Calculated properties

Ca3SiO4Cl2 [P21/c] / r²SCAN / mh* at 2° from [10−1]: 4.8 m_e / b-axis hole effective mass: 5.9 m_e / mh* (26° from a): 5.9 m_e